DFT results

- bare W(110), reaction MoO2Cl2 → MoOCl2* + O* at a full inhibitor layer of pyridine (bound by pyridine → C5H4N* + ½ H2; 4.7 per nm²), less one molecule per cell,, 1.48 nm² cell: optB88-vdW//r²SCAN+rVV10 (remark: not checked against measurements; its electronic state is in doubt; the inhibitors move aside, over an unknown barrier; the top may be a constrained point on the way into the layer) ΔE‡ relative to the separated reactants -1.29 eV, ΔETS, inhibited minus uninhibited surface, each at its best site 3.00 eV
- amorphous Al2O3 surface with an OH density of 7.2 nm⁻², reaction O-H* + HfCpCl3 → O-HfCl3* + CpH (HfCpCl3 = trichloro(cyclopentadienyl)hafnium), surface cell area 1.11 nm²: HSE06-D3(BJ)//r²SCAN+rVV10 (remark: r2SCAN+rVV10 missed its lab check on barriers; a higher saddle may lie on the way; one patch of a glass that a learned potential made; other bonds change too; the slab has a lower form) ΔE‡ relative to the separated reactants -0.76 eV
- bare Ru(0001), reaction HfCp(NMe2)3 → Hf(C5H5)(NMe2)2* + NMe2* (HfCp(NMe2)3 = (cyclopentadienyl)tris(dimethylamido)hafnium) at a full inhibitor layer of thiophene (bound by thiophene → C4H4S*; 2.5 per nm²), 1.57 nm² cell: optB88-vdW//r²SCAN+rVV10 (remark: not checked against measurements) ΔE‡ relative to the separated reactants 1.35 eV, transition-state energy relative to the adsorbed state 2.46 eV, ΔETS, inhibited minus uninhibited surface, each at its best site 3.06 eV, energy of the adsorbed products relative to the separated reactants 0.69 eV
- amorphous HfO2 surface with an OH density of 6.7 nm⁻², reaction O-[C3H9Si]* + HfCl4 → O-HfCl3* + [C3H9Si]Cl at a full inhibitor layer of (dimethylamino)trimethylsilane (bound by SiMe3(NMe2) + H* → SiC3H9* + C2H7N; 2.5 per nm²), surface cell area 1.19 nm²: rev-vdW-DF2//r²SCAN+rVV10 (remark: not checked against measurements; one patch of a glass that a learned potential made) ΔE‡ relative to the separated reactants 0.19 eV, transition-state energy relative to the adsorbed state 0.99 eV, energy of the adsorbed products relative to the separated reactants -1.05 eV, overall energy change of reaction from isolated reactants to isolated products -0.82 eV
- β-Si3N4(0001) surface terminated with 6.0 OH nm⁻² and 6.0 NH nm⁻², reaction O-H* + MoCl5 → O-MoCl4* + HCl at a full inhibitor layer of (dimethylamino)trimethylsilane (bound by SiMe3(NMe2) + H* → SiC3H9* + C2H7N; 2.0 per nm²), less one molecule per cell,, surface cell area 1.50 nm²: HSE06-D3(BJ)//r²SCAN+rVV10 (remark: not checked against measurements; from a constrained structure, not a true saddle; the slab has a lower form) ΔE‡ relative to the separated reactants -0.15 eV, transition-state energy relative to the adsorbed state 1.31 eV, ΔETS, inhibited minus uninhibited surface, each at its best site -0.17 eV
- amorphous SiO2 surface with an OH density of 4.1 nm⁻², reaction O-H* + MoO2Cl2 → O-MoO2Cl* + HCl at a full inhibitor layer of butanoic acid (bound by nPrCOOH + OH* → C4H7O2* + H2O; 3.4 per nm²), less one molecule per cell,, surface cell area 1.45 nm²: rev-vdW-DF2//r²SCAN+rVV10 (remark: not checked against measurements; one patch of a glass that a learned potential made; the slab has a lower form) ΔE‡ relative to the separated reactants -0.13 eV, transition-state energy relative to the adsorbed state 0.51 eV, energy of the adsorbed products relative to the separated reactants -0.28 eV, overall energy change of reaction from isolated reactants to isolated products -0.10 eV
- pristine Cu(111), reaction TaCl5 → TaCl4* + Cl* at a full inhibitor layer of aniline (bound by aniline → C6H6N* + ½ H2; 5.4 per nm²), surface cell area 1.48 nm²: rev-vdW-DF2//r²SCAN+rVV10 (remark: not checked against measurements; a surface atom is drawn up, over an unknown barrier; from a constrained structure, not a true saddle; its electronic state is in doubt) ΔE‡ relative to the separated reactants 2.12 eV, transition-state energy relative to the adsorbed state 2.48 eV, ΔETS, inhibited minus uninhibited surface, each at its best site 2.87 eV
- amorphous TiO2 surface with an OH density of 4.1 nm⁻², reaction O-H* + Ru(EtCp)2 → O-Ru(EtCp)* + EtCpH (Ru(EtCp)2 = bis(ethylcyclopentadienyl)ruthenium) at a full inhibitor layer of bis(dimethylamino)dimethylsilane (bound by SiMe2(NMe2)2 + H* → SiC4H12N* + C2H7N; 2.0 per nm²), less one molecule per cell,, surface cell area 1.46 nm²: HSE06-D3(BJ)//r²SCAN+rVV10 (remark: not checked against measurements; from a constrained structure, not a true saddle; one patch of a glass that a learned potential made) ΔE‡ relative to the separated reactants 0.20 eV, transition-state energy relative to the adsorbed state 1.36 eV, ΔETS, inhibited minus uninhibited surface, each at its best site -0.14 eV
- m-ZrO2(-111) hydroxylated with 4.5 bridging OH nm⁻², reaction MoCl5 → MoCl4* + Cl* at a full inhibitor layer of butylphosphonic acid (bound by BuPO3H2 + OH* → PC4H10O3* + H2O; 4.5 per nm²), less one molecule per cell,, surface cell area 1.33 nm²: HSE06-D3(BJ)//r²SCAN+rVV10 (remark: not checked against measurements; an unconfirmed saddle; the reference layer relaxed to a lower form) ΔE‡ relative to the separated reactants 0.48 eV, transition-state energy relative to the adsorbed state 1.32 eV, ΔETS, inhibited minus uninhibited surface, each at its best site 3.90 eV
- clean (100) surface of TiN, reaction [C4H9S]* + SiH2I2 → I* + [C4H9S]SiH2I* at a full inhibitor layer of butanethiol (bound by BuSH → C4H9S* + ½ H2; 5.6 per nm²), less one molecule per cell,, surface cell area 1.78 nm²: rev-vdW-DF2//r²SCAN+rVV10 (remark: not checked against measurements; other bonds change too; the reference layer relaxed to a lower form) ΔE‡ relative to the separated reactants 0.99 eV, transition-state energy relative to the adsorbed state 1.36 eV, energy of the adsorbed products relative to the separated reactants 0.37 eV
- pristine Mo(110), reaction AlMe3 → AlMe2* + Me* (AlMe3 = trimethylaluminium), surface cell area 1.12 nm²: rev-vdW-DF2//r²SCAN+rVV10 (remark: r2SCAN+rVV10 missed its lab check on barriers; a lower path may exist) ΔE‡ relative to the separated reactants -1.79 eV
- porous organosilicate glass (SiCOH) with a CH3:Si ratio of 2:3 (Si27C18O45H54 model), reaction Si-CH3 + HF → Si-F + CH4 of one molecule with one Si-CH3 bond, scission of one 1.84 Å bond chosen for its low-energy product, with 3 O and 1 C around the attacked silicon and 3 H and 1 Si around the leaving carbon, whose other bonds lie 109°, 111° and 113° from it: r²SCAN on r²SCAN+rVV10 geometries (remark: barely checked against measurements; the glass is a bond-switching model; probably about 0.2 eV too low, to judge by coupled cluster on molecules) reaction barrier measured from the free molecule and the empty glass 1.50 eV, activation energy Ea from the lowest-energy pre-reaction state at the bond 1.58 eV
- Si2N2O in the amorphous state, reaction Si-O + HF → Si-F + H-O of one molecule with one Si-O bond, scission of a representative 1.64 Å bond, with 1 O and 3 N around the attacked silicon and 2 Si subtending 122° at the leaving oxygen: PBE0-D3(BJ) on r²SCAN+rVV10 geometries (remark: barely checked against measurements; a learned potential made the glass; other bonds change too; probably about 0.2 eV too low, to judge by coupled cluster on molecules; the highest of 2 saddles; the attacked bond doesn't fully break; a higher saddle may lie on the way) reaction barrier measured from the free molecule and the empty glass 1.71 eV, activation energy Ea from the lowest-energy pre-reaction state at the bond 1.62 eV